According to SevenNet-l3i5 (machine-learned potential), Mn2Se4Zn (Fd-3m) (ε_[001] = +1%, uniaxial) has an E_strain of 0.168 meV atom⁻¹ and a uniaxial tensile stress (negative in compression) of 0.245 GPa. According to MACE-MPA-0 (machine-learned potential), GePb3Sn2 (Imm2) (+3% (010) biaxial strain) has an E_strain of 7.425 meV atom⁻¹ and a mean in-plane stress σ∥ (positive = tensile) of 1.086 GPa. According to rSCAN, a 2D form of cadmium oxide (CdO) (ε_biax = -2.4% in plane) (remark: doubtful) has an E_strain of 17.92 meV atom⁻¹ and a mean in-plane stress (σxx + σyy)/2 (negative in compression) of -2.181 N/m. At the vdW-DF2 level, MoSeTe (R3m) (+2.25% shear, axes [1-100] and [11-20]) shows an E_strain of 1.752 meV atom⁻¹ and a tangential stress of 0.893 GPa. According to DFT (PBE), Al5As4GaSb2 (P1) (+2% (100) biaxial strain) has an E_strain of 7.777 meV atom⁻¹ and a mean in-plane stress σ∥ (positive = tensile) of 2.401 GPa. According to MACE-MPA-0 (machine-learned potential), RuFe (Cm) (-1% biaxial strain in the (001) plane) has an E_strain of 2.212 meV atom⁻¹ and a mean in-plane stress σ∥ (positive = tensile) of -2.890 GPa. According to r2SCAN meta-GGA, rhombohedral Ba2BiO6Ta (+1.6% (0001) biaxial strain) has an E_strain of 5.902 meV atom⁻¹ and a mean in-plane stress σ∥ (positive = tensile) of 3.715 GPa. According to PET-OMat-S (machine-learned potential), Pd2CoNiO4 (P2/m) (-3% uniaxial strain along [001]) has an E_strain of 9.936 meV atom⁻¹ and a uniaxial tensile stress (negative in compression) of -9.089 GPa. At the PBE+D3(BJ) level, SnTe2 (Fd-3m) (+3% biaxial strain in the (001) plane, other dimensions held) (remark: doubtful) shows an E_strain of 9.305 meV atom⁻¹. According to DFT (PBE), Ge5SiSn2 (P3m1) (+3.38% shear, axes [11-20] and [1-100]) has an E_strain of 3.363 meV atom⁻¹ and a tangential stress of 1.197 GPa. At the MACE-MPA-0 (machine-learned potential) level, TiCo6Ge6 (P6/mmm) (-1% biaxial strain in the (11-20) plane) shows an E_strain of 3.038 meV atom⁻¹ and a mean in-plane stress σ∥ (positive = tensile) of -3.780 GPa. According to PBE+D3(BJ), BrClN2Ti2 (Pmm2) (-0.75% (001) biaxial strain) has an E_strain of 1.562 meV atom⁻¹ and a mean in-plane stress σ∥ (positive = tensile) of -1.843 GPa.